Formula, System, Theory, Remark, Result
bilayer of a-Al2O3 on top of a-InGaZnO4, "O vacancy with added N (charge +2; spin moment 1 μB; 2.5 Å into the amorphous Al2O3 from the interface; nearest its centre are N at 0.0 Å, O at 1.3 Å and Al at 1.9 Å) in a stack", PBEsol on HSE06 geometries, atoms' shifts narrowly missed their lab check; one small model of the interface; includes a wider rearrangement of the stack; atoms move off their sites, initial-state Al 2p binding-energy shift caused by the defect (one atom 3.3 Å from the defect's centre) 0.75 eV; initial-state Al 2p binding-energy shift caused by the defect (one atom 3.5 Å from the defect's centre) 0.41 eV; initial-state O 1s binding-energy shift caused by the defect (one atom 3.6 Å from the defect's centre) 0.11 eV
amorphous Ga-Zn oxide (Ga:Zn = 1:1), "O atom (bonded to 2 Ga and 1 Zn at 1.89 to 1.95 Å), defect-free, quenched sample 2", r2SCAN with semicore states, such values missed their lab check; a learned potential made the glass, quadrupole coupling C_Q of ¹⁷O 3.75 MHz